With rev-vdW-DF2 on r²SCAN+rVV10 geometries, we obtain for one NH3 molecule in amorphous organosilicate dielectric (SiCOH) averaging 0.67 methyl groups per silicon atom (simulated as Si27C18O45H54) (remark: not checked against measurements; the glass is a bond-switching model) an energy of solution at the energetically preferred site (w.r.t. the free gas, negative means bound, median of 5 model cells) of -0.33 eV.
With r²SCAN on r²SCAN+rVV10 geometries, we obtain for one N2 molecule in Si30C10O55H30 supercell representing OSG (SiCOH) with 1 terminal methyl per 3 Si (remark: not checked against measurements; the glass is a bond-switching model; in some cells a structure isn't fully relaxed) an energy of solution at the energetically preferred site (w.r.t. the free gas, negative means bound, median of 5 model cells) of -0.05 eV.
Calculations on one Xe atom in Si32P4O74 model of phosphosilicate glass with one phosphorus atom per eight silicon atoms with r²SCAN+rVV10 (remark: not checked against measurements; the glass is a bond-switching model; in some cells counted from a lower form of the glass) yield an energy of solution at the energetically preferred site (w.r.t. the free gas, negative means bound, median of 5 model cells) of -0.19 eV and a zero-point-corrected solution energy at the lowest-energy site (gas-phase reference, negative when bound, median over 5 cells) of -0.18 eV.
With PBE0-D3(BJ) on r²SCAN+rVV10 geometries, we obtain for one HF molecule in organosilicate glass (SiCOH) with CH2 as a quarter of its bridges (modelled as Si32C16O48H32) (remark: not checked against measurements; the glass is a bond-switching model) an energy of solution at the energetically preferred site (w.r.t. the free gas, negative means bound, median of 5 model cells) of -0.52 eV.
With r²SCAN on r²SCAN+rVV10 geometries, we obtain for one NH3 molecule in hydrogenated amorphous SiC with 42 atomic percent hydrogen (simulated as Si40C44H60) (remark: not checked against measurements; the glass is a bond-switching model) an energy of solution at the energetically preferred site (w.r.t. the free gas, negative means bound, median of 5 model cells) of -0.13 eV.
With rev-vdW-DF2 on r²SCAN+rVV10 geometries, we obtain for one Ar atom in normal-density SiO2 continuous random network generated by bond switching (remark: not checked against measurements; the glass is a bond-switching model) an energy of solution at the energetically preferred site (w.r.t. the free gas, negative means bound, median of 5 model cells) of -0.22 eV.
Calculations on one Kr atom in hydrogenated amorphous silicon nitride (SiN:H) with 20% H (modelled as Si44N62H26) with PBE0-D3(BJ) on r²SCAN+rVV10 geometries (remark: not checked against measurements; the glass is a bond-switching model) yield an energy of solution at the energetically preferred site (w.r.t. the free gas, negative means bound, median of 5 model cells) of 0.37 eV.
With PBE0-D3(BJ) on r²SCAN+rVV10 geometries, we obtain for one Kr atom in HfSiO4 in non-crystalline form (remark: not checked against measurements; a learned potential made the glass) an energy of solution at the energetically preferred site (w.r.t. the free gas, negative means bound, median of 5 model cells) of -0.19 eV.
Calculations on one H2 molecule in ZrO2 in non-crystalline form with r²SCAN on r²SCAN+rVV10 geometries (remark: not checked against measurements; a learned potential made the glass; for the intact gas, which may also react with the glass) yield an energy of solution at the energetically preferred site (w.r.t. the free gas, negative means bound, median of 5 model cells) of 0.22 eV.
Calculations on one Kr atom in SiCO glass without hydrogen (carbon content 9 at.%, represented by Si42C10O64) with rev-vdW-DF2 on r²SCAN+rVV10 geometries (remark: not checked against measurements; the glass is a bond-switching model) yield an energy of solution at the energetically preferred site (w.r.t. the free gas, negative means bound, median of 5 model cells) of -0.33 eV.
With rev-vdW-DF2 on r²SCAN+rVV10 geometries, we obtain for one Ar atom in Al3O3N in non-crystalline form (remark: not checked against measurements; a learned potential made the glass) an energy of solution at the energetically preferred site (w.r.t. the free gas, negative means bound, median of 5 model cells) of 2.07 eV.
With r²SCAN+rVV10, we obtain for one H2 molecule in amorphous SiO_x network with stoichiometry x = 1.75 (represented by Si40O70) (remark: not checked against measurements; the glass is a bond-switching model) an energy of solution at the energetically preferred site (w.r.t. the free gas, negative means bound, median of 5 model cells) of -0.13 eV and a zero-point-corrected solution energy at the lowest-energy site (gas-phase reference, negative when bound, median over 5 cells) of -0.08 eV.
With r²SCAN on r²SCAN+rVV10 geometries, we obtain for one N2 molecule in Al2O3 in non-crystalline form (remark: not checked against measurements; a learned potential made the glass; for the intact gas, which may also react with the glass) an energy of solution at the energetically preferred site (w.r.t. the free gas, negative means bound, median of 5 model cells) of 1.06 eV.
With rev-vdW-DF2 on r²SCAN+rVV10 geometries, we obtain for one CO2 molecule in amorphous SiCN:H with a hydrogen content of 39 at.% (simulation cell Si36N22C28H54) (remark: not checked against measurements; the glass is a bond-switching model; for the intact gas, which may also react with the glass) an energy of solution at the energetically preferred site (w.r.t. the free gas, negative means bound, median of 5 model cells) of -0.41 eV.
With r²SCAN+rVV10, we obtain for one Xe atom in Si4O5N2 in non-crystalline form (remark: not checked against measurements; a learned potential made the glass) an energy of solution at the energetically preferred site (w.r.t. the free gas, negative means bound, median of 5 model cells) of 0.25 eV and a zero-point-corrected solution energy at the lowest-energy site (gas-phase reference, negative when bound, median over 5 cells) of 0.27 eV.
With r²SCAN on r²SCAN+rVV10 geometries, we obtain for one HCl molecule in a-C:H with a hydrogen content of 36 at.% (simulation cell C96H54) (remark: not checked against measurements; the glass is a bond-switching model; for the intact gas, which may also react with the glass) an energy of solution at the energetically preferred site (w.r.t. the free gas, negative means bound, median of 5 model cells) of -0.19 eV.
With r²SCAN on r²SCAN+rVV10 geometries, we obtain for one triplet O2 molecule in Al2SiO5 in non-crystalline form (remark: not checked against measurements; a learned potential made the glass; the search can miss sites where the gas takes an electron or reacts; in some cells counted from a lower form of the glass) an energy of solution at the energetically preferred site (w.r.t. the free gas, negative means bound, median of 5 model cells) of 0.28 eV.
Calculations on one Ar atom in amorphous Si3N4 with rev-vdW-DF2 on r²SCAN+rVV10 geometries (remark: not checked against measurements; a learned potential made the glass) yield an energy of solution at the energetically preferred site (w.r.t. the free gas, negative means bound, median of 5 model cells) of 1.21 eV.
Calculations on one Ar atom in non-crystalline SiO2 with 1 mol of OH per 6 mol of Si (simulation cell Si36O75H6) with rev-vdW-DF2 on r²SCAN+rVV10 geometries (remark: not checked against measurements; the glass is a bond-switching model) yield an energy of solution at the energetically preferred site (w.r.t. the free gas, negative means bound, median of 5 model cells) of -0.24 eV.
Calculations on one CO molecule in hydrogenated amorphous silicon (a-Si:H) containing 10% hydrogen (H12Si108 supercell) with r²SCAN on r²SCAN+rVV10 geometries (remark: not checked against measurements; a learned potential made the glass; for the intact gas, which may also react with the glass) yield an energy of solution at the energetically preferred site (w.r.t. the free gas, negative means bound, median of 5 model cells) of 0.22 eV.
Calculations on one He atom in borophosphosilicate glass with three B and two P to 14 Si (modelled as Si28B6P4O75) with r²SCAN+rVV10 (remark: not checked against measurements; the glass is a bond-switching model) yield an energy of solution at the energetically preferred site (w.r.t. the free gas, negative means bound, median of 5 model cells) of -0.04 eV and a zero-point-corrected solution energy at the lowest-energy site (gas-phase reference, negative when bound, median over 5 cells) of -0.03 eV.
With r²SCAN on r²SCAN+rVV10 geometries, we obtain for one HF molecule in threefold-coordinated (sp²) amorphous BN (remark: not checked against measurements; the glass is a bond-switching model; for the intact gas, which may also react with the glass) an energy of solution at the energetically preferred site (w.r.t. the free gas, negative means bound, median of 5 model cells) of -0.48 eV.
With PBE0-D3(BJ) on r²SCAN+rVV10 geometries, we obtain for one CH4 molecule in organosilicate glass (SiCOH) with one methyl group to each Si (modelled as Si22C22O33H66) (remark: not checked against measurements; the glass is a bond-switching model) an energy of solution at the energetically preferred site (w.r.t. the free gas, negative means bound, median of 5 model cells) of -0.25 eV.
With r²SCAN on r²SCAN+rVV10 geometries, we obtain for one N2 molecule in HfO2 in non-crystalline form (remark: not checked against measurements; a learned potential made the glass; for the intact gas, which may also react with the glass) an energy of solution at the energetically preferred site (w.r.t. the free gas, negative means bound, median of 5 model cells) of 1.73 eV.
With rev-vdW-DF2 on r²SCAN+rVV10 geometries, we obtain for one CH4 molecule in a-SiOCN (11 at.% H, Si40O40N18C10H14 supercell) (remark: not checked against measurements; the glass is a bond-switching model) an energy of solution at the energetically preferred site (w.r.t. the free gas, negative means bound, median of 5 model cells) of -0.37 eV.
Calculations on one Ne atom in Nb2O5 in non-crystalline form with r²SCAN+rVV10 (remark: not checked against measurements; a learned potential made the glass) yield an energy of solution at the energetically preferred site (w.r.t. the free gas, negative means bound, median of 5 model cells) of -0.15 eV and a zero-point-corrected solution energy at the lowest-energy site (gas-phase reference, negative when bound, median over 5 cells) of -0.14 eV.
With rev-vdW-DF2 on r²SCAN+rVV10 geometries, we obtain for one H2 molecule in Si2N2O in non-crystalline form (remark: not checked against measurements; a learned potential made the glass) an energy of solution at the energetically preferred site (w.r.t. the free gas, negative means bound, median of 5 model cells) of -0.05 eV.